First-principles data

## Cl/Si(100)-(2×1) with Cl-Si-Si-Cl dimers, etch step (*Ge)2(*GeCl)SiCl + HCl(g) → (*Ge)(*GeCl)SiCl2 + *GeH (HCl breaking the Si-Ge back bond; Ge in place of three of the site's Si neighbours), 1.18 nm² surface cell
transition-state theory on RPBE//r2SCAN+rVV10 results
remark: r2SCAN+rVV10 missed its lab check on barriers; a higher saddle may lie on the way
log10 reaction rate (s⁻¹ per free site, from gas, 1 Torr, 25 °C): -36.2
log10 reaction rate (s⁻¹ per free site, from gas, 1 Torr, 250 °C): -19.4
log10 reaction rate (s⁻¹ per free site, from gas, 1 Torr, 600 °C): -10.4

## alpha-cristobalite SiO₂ (101) surface, single silanol coverage 4.9 /nm², reaction O-Sn(NMe2)3* + NH3 → O-Sn(NH2)(NMe2)2* + HNMe2 (co-reactant's ligand exchange; following O-H* + Sn(NMe2)4 → O-Sn(NMe2)3* + HNMe2; the grafted Sn is bonded to one O of the surface), 1.63 nm² surface cell
transition-state theory on r2SCAN+rVV10 results
remark: this method missed its lab check on barriers; the products lie above the transition state
base-10 logarithm of the per-site rate (s⁻¹, per free site) of barrier crossing from the gas at 1 Torr and 300 °C: 4.4
base-10 logarithm of the per-site rate (s⁻¹, per free site) of barrier crossing from the gas at 1 Torr and 400 °C: 3.9
lg(k/s⁻¹), adsorbed state → TS, at 100 °C: 7.7
lg(k/s⁻¹), adsorbed state → TS, at 200 °C: 8.5
lg(k/s⁻¹), adsorbed state → TS, at 300 °C: 9.0
lg(k/s⁻¹), adsorbed state → TS, at 400 °C: 9.4

## Cl-terminated Si(001)-(2×1) with one subsurface Ge atom directly below the reaction site, reaction H2(g) + Cl* → H* + HCl(g) (exchange with a surface group; the two bonds swap partners) at a surface Si atom, 2.36 nm² surface cell
transition-state theory on ωB97M-V//r2SCAN+rVV10 results
remark: not checked against measurements
base-10 logarithm of the per-site rate (s⁻¹, per free site) of barrier crossing from the gas at 1 Torr and 400 °C: -11.5
base-10 logarithm of the per-site rate (s⁻¹, per free site) of barrier crossing from the gas at 1 Torr and 600 °C: -7.9
base-10 logarithm of the per-site rate (s⁻¹, per free site) of barrier crossing from the gas at 1 Torr and 800 °C: -5.6
base-10 logarithm of the per-site rate (s⁻¹, per free site) of barrier crossing from the gas at 1 Torr and 1000 °C: -4.0

## β-Si₃N₄(0001) terminated with 6.0 NH₂ and 6.0 NH groups per nm², reaction N-InMe2* + NH3 → N-InMe(NH2)* + CH4 (co-reactant's ligand exchange; following N-H* + InMe3 → N-InMe2* + CH4; the grafted In is bonded to one N and two NH2 of the surface), 1.50 nm² surface cell
transition-state theory on HSE06-D3(BJ)//r2SCAN+rVV10 results
remark: r2SCAN+rVV10 missed its lab check on barriers
base-10 logarithm of the per-site rate (s⁻¹, per free site) of barrier crossing from the gas at 1 Torr and 100 °C: -9.9
base-10 logarithm of the per-site rate (s⁻¹, per free site) of barrier crossing from the gas at 1 Torr and 200 °C: -7.3
base-10 logarithm of the per-site rate (s⁻¹, per free site) of barrier crossing from the gas at 1 Torr and 300 °C: -5.6
base-10 logarithm of the per-site rate (s⁻¹, per free site) of barrier crossing from the gas at 1 Torr and 400 °C: -4.3
lg(k/s⁻¹), adsorbed state → TS, at 100 °C: -4.6
lg(k/s⁻¹), adsorbed state → TS, at 200 °C: -1.1